Calculated properties

At the PBE+U level, CoVCrO4 [Imma] shows a largest spin moment on one atom of 2.940 μB.

According to GGA-PBEsol, LiCr3O8 [Pnnm] (under uniaxial strain of +2% in the [001] direction, other dimensions fixed) (remark: not the ground state) has a largest spin moment on one atom of 2.093 μB, an energy relative to the unstrained cell of 2.733 meV/atom and a uniaxial stress, positive in tension of 3.817 GPa.

At the GGA-PBE level, Mo3Co3B [Fd-3m] shows a largest spin moment on one atom of 0.920 μB.

According to PBE+U, K2Na2V2O7 [P6_3/mmc] has a largest spin moment on one atom of 0.000 μB.